B1WC run on trigonal CaRhO₆Br [P312, trigonal], (0001) biaxial strain, ε = -2.4% finished: computed band gap = 2.55 eV
vdW-DF-cx run on PtCoCu2Al6 [P3m1] (remark: doubtful: it includes the strain energy of another functional's geometry) finished: energy of formation = -0.45 eV per atom